Calculations on cobalt disilicide (CoSi2) (Fm-3m) (CaF2-type, under uniaxial tensile stress along [211]) with DFT-r2SCAN (remark: past the first instability in r2SCAN) yield a distance between the Si-Si neighbours that the load stretches most (at 17.5% tensile strain) of 3.310 Å, a distance between the Si-Si neighbours that the load stretches most (at 20% tensile strain) of 3.376 Å, a distance between the Si-Si neighbours that the load stretches most (at 22.5% tensile strain) of 3.441 Å, a distance between the Si-Si neighbours that the load stretches most (at 25% tensile strain) of 3.489 Å, a distance between the Si-Si neighbours that the load stretches most (at 26.2% tensile strain) of 3.511 Å and a distance between the Si-Si neighbours that the load stretches most (at 27.5% tensile strain) of 3.542 Å.